According to DFT-HSE06, CaRuO₃ [I4/mcm] has a magnetic moment per atom of 0.40 μ_B/atom.
At the PET-OMat-S (machine-learned potential) level, a Cl-for-S substitution (Cl_S) in MoVS₂Se₂ [P6̄m2] (1-in-8 replacement) (remark: doubtful: it includes the strain energy of another functional's geometry) shows an energy of substitution of -0.72 eV.
According to DFT-PBE, the (0001) surface of dhcp Co [P63/mmc] (10.1 Å film) has a mean NN distance of 2.437 angstrom, a film thickness (nucleus to nucleus) of 7.980 angstrom and a min. internuclear distance of 2.424 angstrom.
At the HSE06@PBE level, a (101)-oriented surface of Bi₂O₂Se [I4/mmm] (d_slab = 7.4 Å) shows a conduction band minimum below the vacuum level of 2.74 eV.
According to PBEsol+D3, a Zn-for-Ga substitution (ZnGa) (site 2 of 2) in GaAl₂P₃ [Cm] (12.5% Zn doping) has a calculated width of the largest electronic gap close to E_F of 1.509 eV and a calculated energy gap between occupied and unoccupied states of 0.000 eV.
At the DFT-PBEsol level, the (100) surface of θ-Al2O3 [C2/m] (5.8 Å film) (remark: doubtful: it includes the strain energy of another functional's geometry) shows a γ_surf of 0.75 J/m^2. In experiments on Al2O3 (phase not stated), the mean surface energy is 0.905 J/m² (face).
According to PBE+D3(BJ), a sheet of BiSbTe3 [C2/m] (2 layers) has an ionization potential of 4.81 eV.
At the PBE0@PBE level, a sheet of CdI2-type MgCl₂ (number of layers: 3) shows a calculated minimum vertical band gap of 7.939 eV. Experimentally, bulk MgCl2 (R-3m) has a band gap of 9.2 eV.
At the DFT-PBE level, a neutral Al vacancy (VAl) (site 2 of 3) in GaAlN₂ [P3m1] (supercell of 48 atoms) (remark: doubtful: the moment doesn't fit the electron count, so bands are partly filled on this k-mesh) shows a total spin magnetic moment of the cell of 2.095 μ_B and a maximum atom-resolved spin moment of 0.420 μ_B.
According to DFT-PBEsol, a (112̄0)-oriented surface of InGa₄As₄Sb [R3m] (d_slab = 6.2 Å) has an ionization potential of 4.90 eV.
According to PBE+D4, LiCH3S3 [Pna21] has a calculated width of the largest electronic gap close to E_F of 2.418 eV and a calculated energy gap between occupied and unoccupied states of 2.418 eV.
According to MACE-MPA-0+D3(BJ) (machine-learned potential), the (010) surface of ScAlN2 [C2/m] (7.6 Å film) has a γ_surf of 3.05 J/m^2.